* Sr3SnGe5P6 (space group Cm): r2SCAN avg. NN distance at the Sr site (6 neighbors) 3.049 Å
* Sr2Hf2ZrO8 (strontium hafnium zirconium oxide) (space group C2/m): r2SCAN avg. NN distance at the Sr site (6 neighbors) 2.540 Å
* Sr6SSe3Te2 (space group C2/m): HSE06 avg. NN distance at the Sr site (6 neighbors) 3.194 Å
* SrZrTi2O7 (space group C2): HSE06 avg. NN distance at the Sr site (6 neighbors) 2.560 Å
* Sr2Ni3O8 (strontium nickel oxide) (space group C2/m): HSE06 avg. NN distance at the Sr site (6 neighbors) 2.463 Å